Calculated properties

We ran r2SCAN on BaSr2GaO4F (space group I4/mcm) and found that its electron mass m* in the basal (ab) plane is 0.43 mₑ and its electron effective mass me* along the c direction is 0.40 mₑ. We ran r2SCAN+rVV10 on Rb2NaHoCl6 (space group I4/m) and found that its electron mass m* in the basal (ab) plane is 3.0 mₑ and its electron effective mass me* along the c direction is 1.7 mₑ. When AgInGe2O6 (space group C2/c) is calculated with r2SCAN, the effective electron mass at 22° to the ab-plane normal is 0.26 mₑ, the electron effective mass along a direction 3° from [10−1] is 0.31 mₑ and the electron effective mass along b is 0.32 mₑ. When PbBiO2I (space group Cmcm) is calculated with r2SCAN, the electron effective mass me* along the c direction is 0.23 mₑ, the electron effective mass along a is 0.31 mₑ and the electron effective mass along b is 0.76 mₑ. When TlCu3S2 (space group C2/m) is calculated with r2SCAN, the effective mass of conduction electrons along a direction inclined 9° to the reciprocal lattice vector a* is 0.33 mₑ, the electron effective mass along b is 0.38 mₑ and the electron effective mass at 9° from the c axis is 1.0 mₑ. We ran r2SCAN on Cs3Mo2O8H (space group C2/m) and found that its electron effective mass along b is 3.0 mₑ, its electron effective mass at 18° from the c axis is 3.0 mₑ and its effective mass of conduction electrons along a direction inclined 18° to the reciprocal lattice vector a* is 17 mₑ. We ran r2SCAN+rVV10 on Y2GeBr2 (space group P-3m1) and found that its electron mass m* in the basal (ab) plane is 0.25 mₑ and its electron effective mass me* along the c direction is 1.2 mₑ. We ran r2SCAN+rVV10 on SrGa4Te7 (space group Pmn2_1) and found that its electron effective mass along a is 0.18 mₑ, its electron effective mass me* along the c direction is 1.9 mₑ and its electron effective mass along b is 3.1 mₑ. We ran r2SCAN+rVV10 on C11H18O4 (space group P-1) and found that its conduction-band effective mass at 11° to the b direction is 3.4 mₑ and its electron effective mass me* at 4° from a is 19 mₑ. When C18H14OS2 (space group P-1) is calculated with r2SCAN+rVV10, the electron effective mass along a direction 2° from [110] is 2.0 mₑ, the electron effective mass along a direction 3° from [1−10] is 2.6 mₑ and the effective electron mass at 2° to the ab-plane normal is 49 mₑ. We ran r2SCAN+rVV10 on KBiSn2F8 (space group P2/m) and found that its electron effective mass along a is 0.75 mₑ, its electron effective mass along b is 0.82 mₑ and its electron effective mass me* along the c direction is 22 mₑ. We ran r2SCAN+rVV10 on NaPaSe2S (space group Cmcm) and found that its electron effective mass along a is 4.1 mₑ, its electron effective mass along b is 24 mₑ and its electron effective mass me* along the c direction is 31 mₑ. When CaB2S4 (space group Cccm) is calculated with r2SCAN, the electron effective mass me* along the c direction is 0.53 mₑ, the electron effective mass along b is 0.60 mₑ and the electron effective mass along a is 0.69 mₑ. We ran r2SCAN on KNa4CuO2S (space group P4/mmm) and found that its electron mass m* in the basal (ab) plane is 1.2 mₑ and its electron effective mass me* along the c direction is 0.51 mₑ. We ran r2SCAN on Bi5CuS8 (space group C2) and found that its electron effective mass along b is 0.12 mₑ, its electron effective mass along a is 0.29 mₑ and its effective electron mass along c* is 11 mₑ. We ran r2SCAN on KCeNiS3 (space group Cmcm) and found that its electron effective mass along a is 2.7 mₑ and its electron effective mass me* along the c direction is 8.2 mₑ.